Calculated properties

| compound | space group | case | method | remark | result |
|---|---|---|---|---|---|
| YScV2O8 | I-4 | -0.75% biaxial strain in the (001) plane | MS-PBEl | - | calculated smallest direct gap 2.809 eV |
| SrPb2Te3 | P-3m1, No. 164 | - | PBEsol | - | bulk modulus 41 GPa |
| HfNi6Sb | P4/mmm, No. 123 | - | PET-OMat-S (machine-learned potential) | - | volume 12.9 Å³ per atom |
| Hf2CoN | Cmcm, No. 63 | -0.8% axial strain in the [010] direction | rVV10 | - | density of states within about 0.2 eV of the Fermi level 0.706 states/eV per atom |
| orthorhombic ZnGeN2 | Pna21 | +2.25% biaxial strain in the (001) plane, other dimensions held | PBEsol | - | static permittivity 11.5 |
| CsLiMgS2 | C2/m, No. 12 | - | PBEsol+D3(BJ) | - | calculated band gap 3.06 eV |
| HfSeTe | P3m1, No. 156 | - | rVV10 | - | volume 28.6 Å³ per atom |
| Hf4SeS | P-6m2, No. 187 | - | PBEsol | - | resistivity at 300 K 54.8 μΩ cm |
| W4Mo | Fmmm | +2.4% uniaxial strain along [010] | PBEsol | - | lowest optical phonon at the zone centre (negative if imaginary) 81.67 cm⁻¹ |
| Hf5Ag | P4/mmm, No. 123 | - | PBEsol | - | lowest optical phonon at the zone centre (negative if imaginary) 51.65 cm⁻¹ |
| HgI2Cl | P1, No. 1 | - | rVV10 | - | mean electron mass 0.52 electron masses |
| AgZnAsO4 | I-4, No. 82 | +1.5% (001) biaxial strain | r2SCAN | without LO-TO splitting | top optical phonon 826 cm⁻¹ |
| InGaTe2 | Pmn21 | - | LDA | - | volume 27.0 Å³ per atom |
| TaSiC2 | P6_3mc, No. 186 | - | MS-PBEl | - | density of states within about 0.2 eV of the Fermi level 0.327 states/eV per atom |
| AgPbSeF | P4/nmm, No. 129 | (001)-plane biaxial strain: -1.5%, cell clamped out of plane | N12 | - | energy relative to the unstrained cell 5.181 meV/atom; mean in-plane stress, positive in tension -2.447 GPa |
| Al5P3Sb2 | R3m, No. 160 | - | PBEsol | - | bulk modulus 69 GPa |